Crystal & Space group & System & Functional & Remark & Net magnetic moment [μB per atom] \\
\hline
SrVBi2 & I4/mmm, tetragonal & - & PBEsol & - & 0.73 \\
Ru4CoPtNi2 & P4/mmm, tetragonal & - & WC & - & 0.31 \\
SrCaTiMnO6 & Pmmm, orthorhombic & - & PBEsol & - & 0.30 \\
MnSe & R-3m, rhombohedral & ε_biax = -1% in the (11-20) plane & PBEsol & - & 0.00 \\
Mn4B6O15 & P1, triclinic & - & PBE+U & - & 0.00 \\
MnNBr & Cmmm & at 6 GPa & PBE & - & 0.89 \\
IrCo2 & P3m1, trigonal & at p = 1.5 GPa & PBE & - & 0.00 \\
Zr4Fe2In5 & P2/m, monoclinic & - & PBE & - & 0.00 \\
K3MnCu2F9 & P4/mmm, tetragonal & - & r²SCAN & - & 0.20 \\
CaMnF2I2 & R-3m & on the lattice of CaHgF2I2 & LDA & - & 0.83 \\
FeCoB2 & I-4m2, tetragonal & - & LDA & - & 0.36 \\
HfVO4 & Pc, monoclinic & - & PBEsol & - & 0.17 \\
MnInF5 & Cmcm, orthorhombic & - & PBE+U & - & 0.00 \\
cubic CoO & Fm-3m, cubic & - & LDA & not the ground state & 1.45 \\
Li2Mn2Nb2O9 & C2/c & - & r²SCAN & - & 0.53 \\
ScCrH2 & Pmmm, orthorhombic & +2% [001] uniaxial strain & PBE & - & 0.55 \\